DFT results

## InPt2Zr2 in P4/mbm
r2SCAN meta-GGA results
quadrupole coupling size (In): 150 MHz
highest NQR line (In): 25.1 MHz

## BiSn4Pd3Ba2 in P-4m2
r2SCAN meta-GGA results
quadrupole coupling size (Bi): 443 MHz
highest NQR line (Bi): 73.8 MHz

## GaIn5Mg2 in Cmcm
r2SCAN meta-GGA results
quadrupole coupling size (Ga): 19.4 MHz
highest NQR line (Ga): 10.2 MHz

## InZn2AuSr in I4mm
r2SCAN meta-GGA results
quadrupole coupling size (Zn): 2.89 MHz
highest NQR line (Zn): 0.781 MHz
field gradient Vzz (In): 2.45 ×10²¹ V/m²
field gradient's asymmetry (In): 0.00
quadrupole coupling size (In): 45.7 MHz
highest NQR line (In): 7.62 MHz

## InZr2HfB in P4/mmm
r2SCAN meta-GGA results
quadrupole coupling size (Zr): 106 MHz
highest NQR line (Zr): 31.9 MHz
field gradient Vzz (In): -1.05 ×10²¹ V/m²
field gradient's asymmetry (In): 0.00
quadrupole coupling size (In): 19.6 MHz
highest NQR line (In): 3.26 MHz

## Rb2Bi2Ga2O7 in P-3m1
r2SCAN meta-GGA results
quadrupole coupling size (Bi): 547 MHz
highest NQR line (Bi): 91.2 MHz
field gradient Vzz (Ga): 0.59 ×10²¹ V/m²
field gradient's asymmetry (Ga): 0.00
quadrupole coupling size (Ga): 2.43 MHz
highest NQR line (Ga): 1.21 MHz

## PtZrGe in Pnma
r2SCAN meta-GGA results
quadrupole coupling size (Ge): 25.3 MHz
highest NQR line (Ge): 4.21 MHz

## CaLa2H8 in Immm
r2SCAN meta-GGA results
quadrupole coupling size (La): 26.8 MHz
highest NQR line (La): 5.64 MHz